{"formula": "tetragonal NiCo₄ (110)", "sg": "I4/m", "case": "half a layer of Ni termination above Co", "xc": "r2SCAN", "tensile surface stress averaged over directions [N/m]": 1.5}
{"formula": "fluorite CaF₂", "case": "La–vacancy complex (LaCa–VF)", "xc": "HSE06", "remark": "La_Ca–v_F(+2) is lower with its parts further apart", "binding energy (positive if they attract) (La_Ca(+1) + v_F(+1) → La_Ca–v_F(+2)) [eV]": -0.88}
{"formula": "Ni0.875Ge0.125O", "sg": "Fm-3m", "case": "random alloy", "xc": "r²SCAN+U", "mean sizes of spin moments in atomic spheres (Ni) [μB]": 1.65}
{"formula": "Ho2Si4CN6", "sg": "P21/c", "case": "Sm on Ho's site, site 4e at 0.17 0.07 0.91", "xc": "r²SCAN with HSE06 band edges", "remark": "Its formation energy is below zero at every Fermi level, so either the crystal takes up this defect in bulk, or a competing phase that would limit it isn't listed", "unpaired electrons outside 4f shells (charge +1)": 1, "unpaired electrons outside 4f shells (charge 0)": 0.00}
{"formula": "rhombohedral Ga₂Li₃ (10-11)", "sg": "R-3m", "case": "Li termination above Ga, Li and Ga", "xc": "r2SCAN", "surface energy [J/m2]": 0.8}
{"formula": "orthorhombic Sc₃SiS₂ (001)", "sg": "Immm", "case": "ScS termination above ScSi", "xc": "r2SCAN", "outer atoms move out from slab middle (Sc) [Å]": -0.18, "outer atoms move out from slab middle (S) [Å]": 0.04}
{"formula": "hexagonal Mo₂Se₃S", "sg": "P-6m2", "case": "Se monovacancy (VSe), 2g site at (0, 0, 0.31), under growth conditions most favorable to the defect", "xc": "r²SCAN+rVV10 with HSE06 band edges", "remark": "further charges may be stable", "formation energy with Fermi level at valence band top (charge 0) [eV]": 1.77}
{"formula": "tetragonal CaSr₂BN₃ (110)", "sg": "P4/mmm", "case": "CaSr2BN3 termination above CaSr2BN3, from the bulk band edges", "xc": "r2SCAN", "electron affinity [eV]": 1.1}
{"formula": "Ti₀.₅Hf₀.₅", "sg": "P6₃/mmc", "case": "substitutionally disordered alloy", "xc": "r2SCAN", "formation energy [eV/atom]": 0.0}
{"formula": "trigonal BaSb₂O₆ (10-10)", "sg": "P-31m", "case": "half a layer of BaO₂ termination above Sb", "xc": "r2SCAN", "surface energy [J/m2]": 1.1}
{"formula": "rhombohedral SiAsTe₃", "sg": "R-3", "case": "As monovacancy (VAs)", "xc": "r²SCAN+rVV10 with HSE06 band edges", "remark": "From another starting structure this defect rearranged the whole cell, so a lower form exists, its energies are upper limits, and its levels may be wrong", "transition level above valence band (0/-1) [eV]": 0.01, "transition level below conduction band (0/-1) [eV]": 1.02, "transition level above valence band (-1/-2) [eV]": 0.02, "transition level below conduction band (-1/-2) [eV]": 1.01, "transition level above valence band (-2/-3) [eV]": 0.04, "transition level below conduction band (-2/-3) [eV]": 0.98}
{"formula": "orthorhombic InBa₂SbSe₅", "sg": "Cmc2₁", "case": "Mg substituting for In (MgIn)", "xc": "HSE06", "remark": "further charges may be stable; By its imaginary polar vibration the perfect crystal would distort at 0 K, and these numbers are for the undistorted form", "transition level above valence band (+1/-1) [eV]": 0.12, "transition level below conduction band (+1/-1) [eV]": 1.36}
{"formula": "anatase (TiO₂)", "case": "Al–Nb complex (AlTi–NbTi)", "xc": "HSE06", "binding energy (positive if they attract) (Al_Ti(0) + Nb_Ti(+1) → Al_Ti–Nb_Ti(+1)) [eV]": 0.07, "binding energy (positive if they attract) (Al_Ti(-1) + Nb_Ti(+1) → Al_Ti–Nb_Ti(0)) [eV]": 0.12}
{"formula": "orthorhombic In₄AsP₃", "sg": "Amm2", "case": "P monovacancy (VP), Wyckoff 4d, x = 0, y = 0.25, z = 0.62, most favourable chemical potentials for this defect", "xc": "r²SCAN+rVV10 with HSE06 band edges", "remark": "further charges may be stable", "formation energy with Fermi level at valence band top (charge +3) [eV]": 1.39, "formation energy with Fermi level at valence band top (charge +2) [eV]": 1.53, "formation energy with Fermi level at valence band top (charge +1) [eV]": 1.20, "formation energy with Fermi level at valence band top (charge 0) [eV]": 2.07, "formation energy with Fermi level at valence band top (charge -1) [eV]": 2.75, "formation energy with Fermi level at valence band top (charge -2) [eV]": 4.34}
{"formula": "monoclinic Al₄SrO₇", "sg": "C2/c", "case": "native Sr interstitial (Srᵢ)", "xc": "r²SCAN with HSE06 band edges", "remark": "further charges may be stable", "unpaired electrons (charge +2)": 0.00, "unpaired electrons (charge +1)": 1}
{"formula": "monoclinic In₅RbS₈", "sg": "C2/m", "case": "native S interstitial (Sᵢ), defect formation energy minimized over growth conditions", "xc": "r²SCAN with HSE06 band edges", "remark": "further charges may be stable", "formation energy with Fermi level at valence band top (charge +4) [eV]": -2.19, "formation energy with Fermi level at valence band top (charge +3) [eV]": -1.83, "formation energy with Fermi level at valence band top (charge +2) [eV]": -1.50, "formation energy with Fermi level at valence band top (charge +1) [eV]": -0.20, "formation energy with Fermi level at valence band top (charge 0) [eV]": 0.80, "formation energy with Fermi level at valence band top (charge -2) [eV]": 6.41}
{"formula": "monoclinic WSrBa₂O₆", "sg": "C2/m", "case": "O monovacancy (VO), 8j site at (0.04, 0.27, 0.32)", "xc": "r²SCAN with HSE06 band edges", "remark": "further charges may be stable", "zero phonon line (hole capture at charge +1) [eV]": 3.43, "relaxation energy (hole capture at charge +1) [eV]": 0.89, "mean phonon energy (hole capture at charge +1) [meV]": 80, "lower bound on the Huang Rhys factor (hole capture at charge +1)": 11.1, "classical barrier to nonradiative capture (hole capture at charge +1) [eV]": 1.83, "emission peak if radiative (hole capture at charge +1) [eV]": 2.55}
{"formula": "D0c AlPt₃ (001)", "case": "half a layer of Pt termination above PtAl", "xc": "r2SCAN", "tensile surface stress averaged over directions [N/m]": 1.3}
{"formula": "hexagonal Os₂Zr (10-12)", "sg": "P6₃/mmc", "case": "Zr termination above 2 Os, Zr and Os", "xc": "r2SCAN", "surface energy [J/m2]": 2.7}
{"formula": "podlesnoite (BaCa₂C₂O₆F₂)", "case": "S substituting for F (SF)", "xc": "r²SCAN with HSE06 band edges", "zero phonon line (electron capture at charge 0) [eV]": 3.70, "relaxation energy (electron capture at charge 0) [eV]": 1.16, "mean phonon energy (electron capture at charge 0) [meV]": 55, "lower bound on the Huang Rhys factor (electron capture at charge 0)": 20.9, "classical barrier to nonradiative capture (electron capture at charge 0) [eV]": 1.39, "emission peak if radiative (electron capture at charge 0) [eV]": 2.54}
{"formula": "rhombohedral Pt₃CoO₈", "sg": "R-3m", "xc": "r²SCAN+rVV10", "exfoliation energy [meV/Å²]": 25.6, "exfoliation energy [meV/atom]": 68, "exfoliation energy from a better stacking [meV/Å²]": 27.6}
{"formula": "Cu2HgSiTe2Se2", "sg": "Fmm2", "case": "(010) surface, ending in half a plane of Cu over Te, from the bulk band edges", "xc": "HSE06", "ionization energy [eV]": 5.7}
{"formula": "tetragonal Pt₂BaS₃", "sg": "P4₁2₁2", "case": "S monovacancy (VS), Wyckoff position 8b at (0.17, 0.26, 0.75)", "xc": "r²SCAN with HSE06 band edges", "remark": "further charges may be stable", "transition level above valence band (+1/0) [eV]": 0.35, "transition level below conduction band (+1/0) [eV]": 1.72}
{"formula": "monoclinic Li₂O₂", "sg": "C2/m", "case": "Li monovacancy (VLi)", "xc": "HSE06", "remark": "further charges may be stable", "transition level above valence band (0/-1) [eV]": 1.11, "transition level below conduction band (0/-1) [eV]": 3.79}